Task: estimate the r2SCAN result for La2AlCrS6 (P21/c).
Answer: bulk modulus 86 GPa

Task: estimate the r2SCAN result for tetragonal Zr4FeAg (#124).
Answer: bulk modulus 100 GPa

Q: What does r2SCAN give for tetragonal Sc2Fe (#139)?
A: The bulk modulus is 70 GPa.

Q: What does r2SCAN+rVV10 give for triclinic AuTa2F12 (#2)?
A: The bulk modulus is 18 GPa.

Task: estimate the r2SCAN result for La3Pd2Pt7 (R-3m).
Answer: bulk modulus 160 GPa

Task: estimate the r2SCAN result for orthorhombic La3AlO6 (#36).
Answer: bulk modulus 125 GPa

Q: What does r2SCAN+rVV10 give for monoclinic C12H16N4Na (#15)?
A: The bulk modulus is 11 GPa.

Q: What does r2SCAN give for tetragonal Sr2PtN2 (#139)?
A: The bulk modulus is 78 GPa.

Q: What does r2SCAN give for cubic cesium hexafluorotitanate (#225)?
A: The bulk modulus is 17 GPa.

Task: estimate the r2SCAN result for orthorhombic Hf4ZnN2 (#63).
Answer: bulk modulus 192 GPa

Q: What does r2SCAN+rVV10 give for monoclinic LaAlTe2 (#6)?
A: The bulk modulus is 53 GPa.

Q: What does r2SCAN give for orthorhombic ScRhCuAu (#47)?
A: The bulk modulus is 161 GPa.

Q: What does r2SCAN give for CrPd6Te (P4/mmm)?
A: The bulk modulus is 156 GPa.

Q: What does r2SCAN give for tetragonal LaMg4Si2 (#136)?
A: The bulk modulus is 60 GPa.

Q: What does r2SCAN give for hexagonal Y3AgAl3Ge2 (#189)?
A: The bulk modulus is 87 GPa.

Task: estimate the r2SCAN+rVV10 result for triclinic C12H14Cu3I3N4S (#2).
Answer: bulk modulus 16 GPa

Q: What does r2SCAN+rVV10 give for Y4AgTe2Se (P2/m)?
A: The bulk modulus is 67 GPa.

Task: estimate the r2SCAN result for Sr2Ti6O11N2 (Cm).
Answer: bulk modulus 141 GPa

Task: estimate the r2SCAN+U result for orthorhombic Ca2LaFe3O8 (#26).
Answer: bulk modulus 149 GPa

Q: What does r2SCAN give for tetragonal Ca2Au7Zn (#115)?
A: The bulk modulus is 93 GPa.

Q: What does r2SCAN give for trigonal Zr8C3P2N3 (#164)?
A: The bulk modulus is 211 GPa.

Task: estimate the r2SCAN+rVV10 result for tetragonal Sr4BiAsO (#107).
Answer: bulk modulus 45 GPa

Q: What does r2SCAN give for tetragonal WMo4Si3 (#140)?
A: The bulk modulus is 261 GPa.

Task: estimate the r2SCAN result for orthorhombic Mg2ZnSeS2 (#36).
Answer: bulk modulus 61 GPa

Task: estimate the r2SCAN result for RhZn7 (Fm-3m).
Answer: bulk modulus 124 GPa

Q: What does r2SCAN+rVV10 give for orthorhombic Ag2AsSe3 (#44)?
A: The bulk modulus is 44 GPa.

Q: What does r2SCAN give for Zr4PdAg (Cmmm)?
A: The bulk modulus is 119 GPa.

Task: estimate the r2SCAN+rVV10 result for HgCd3Te4 (P-4m2).
Answer: bulk modulus 43 GPa

Q: What does r2SCAN+rVV10 give for orthorhombic K2LiGaBi2 (#72)?
A: The bulk modulus is 21 GPa.

Task: estimate the r2SCAN result for tetragonal TaAu3 (#123).
Answer: bulk modulus 173 GPa

Task: estimate the r2SCAN result for Y2Co3NiP4 (P-4m2).
Answer: bulk modulus 163 GPa

Task: estimate the r2SCAN+rVV10 result for monoclinic lead dioxide (#11).
Answer: bulk modulus 27 GPa
In the lab, PbO2 (III) shows a bulk modulus of 223 GPa.